First-principles data

CaHgOS (P63mc, #186), -0.8% equibiaxial strain in (0001) / DFT (r2SCAN) / energy relative to the unstrained cell: 0.917 meV/atom / mean in-plane stress, positive in tension: -0.936 GPa